r2SCAN+rVV10 gives polar orthorhombic (Pca21) HfO2 with C on 1.56% of the anion sites and compensating vacancies on 1.56% of the O sites (Hf32CO62 periodic cell, no epitaxial constraint, relaxed lattice) (remark: not checked against measurements) a B_VRH of 230 GPa and a Hill average of the shear modulus, μH of 113 GPa.